{"formula": "La₂MgPd", "sg": "P4/mmm", "xc": "r2SCAN meta-GGA", "density [g/cm³]": 6.03, "cohesive energy [eV/atom]": 3.85, "states at Fermi level [per eV per atom]": 0.813}
{"formula": "Sc₄Se₃S₂", "sg": "C2/m", "case": "(001) face", "xc": "r2SCAN+rVV10", "work function [eV]": 4.24}
{"formula": "ZnAl₂GeN₄", "sg": "P-42m", "xc": "r2SCAN meta-GGA", "density [g/cm³]": 4.76, "energy above competing phases [meV/atom]": 37, "cohesive energy [eV/atom]": 4.91}
{"formula": "PbZrO₃", "sg": "P4/nmm", "xc": "HSE06 hybrid DFT", "calculated least direct gap [eV]": 3.78, "density [g/cm³]": 7.64, "energy above competing phases [meV/atom]": 102, "expt.": "PbZrO3 (Pbam): density 8.3 g/cm³"}
{"formula": "Na₂MnTiS₄", "sg": "P2/m", "xc": "time-dependent r2SCAN", "main peak of electron energy loss by TDDFT [eV]": 19.2}
{"formula": "MgSb₂Te₄", "sg": "R-3m", "xc": "vdW-DF-cx", "volume [Å³ per atom]": 30.5}
{"formula": "CaLa₂Te₄", "sg": "I-42d", "xc": "Boltzmann equation in r2SCAN+rVV10", "share of the lattice thermal conductivity that is tunnelling between modes at 300 K by the Boltzmann equation in r2SCAN [%]": 18.98, "ratio of the best direction's lattice thermal conductivity to the worst's at 300 K by the Boltzmann equation in r2SCAN": 1.03, "lattice thermal conductivity in its worst direction at 300 K by the Boltzmann equation in r2SCAN [W/(m K)]": 0.98, "mean width of the phonons, as a share of their frequency, at 300 K by the Boltzmann equation in r2SCAN [%]": 2.33, "mean lattice thermal conductivity at 300 K by the Boltzmann equation in r2SCAN [W/(m K)]": 0.99}
{"formula": "Ag2Hg2CdTe4", "sg": "I-42m", "xc": "r2SCAN+rVV10", "formation energy [eV per atom]": -0.13}
{"formula": "Ba6Lu2Ti4O17", "sg": "P63/mmc", "xc": "r2SCAN+U", "volume [Å³ per atom]": 15.4}
{"formula": "LiNbO3-type ZnTiO₃", "sg": "R3c", "case": "(01-15) face", "xc": "r2SCAN meta-GGA", "surface energy [J/m²]": 1.22}
{"formula": "Li₃Sn₃S₈", "sg": "R-3m", "xc": "r2SCAN+rVV10", "plasma frequency along a [eV]": 0.77, "plasma frequency along b [eV]": 0.77, "plasma frequency along c [eV]": 1.40, "highest plasma frequency of any direction [eV]": 1.40}
{"formula": "NaSn2As2", "sg": "R-3m", "xc": "r2SCAN meta-GGA", "root-mean-square Fermi velocity [10⁵ m/s]": 4.72, "plasma frequency along a [eV]": 2.99, "plasma frequency along b [eV]": 2.99, "plasma frequency along c [eV]": 1.93}
{"formula": "SrRu₂Rh₂B₄", "sg": "P-4", "xc": "r2SCANh", "calculated band gap [eV]": 0.00}
{"formula": "pyrite FeSe₂", "case": "(100) face, spin-restricted", "xc": "DFT-LDA", "surface energy [J/m²]": 1.27}
{"formula": "Ag3Sn3Ge2Sb6", "sg": "I-43m", "xc": "HSEsol", "volume [Å³ per atom]": 28.3}
{"formula": "ordered Hg₀.₅Zn₀.₅Te", "sg": "P-4m2", "xc": "AMSET without the carriers' screening of phonons (r2SCAN's bands fitted to HSE06's, with spin-orbit coupling)", "share of polar phonons in the pure crystal's scattering of holes at 900 K [%]": 92, "ratio of the best axis's peak power factor with holes at 900 K by AMSET to the worst axis's at that doping": 1.1, "peak power factor with holes at 900 K by AMSET along the best axis [μW/(cm K²)]": 14.7, "conductivity with 10¹⁹ holes per cm³ at 900 K by AMSET [S/cm]": 25, "mobility with 10¹⁹ holes per cm³ at 900 K by AMSET [cm²/(V s)]": 15}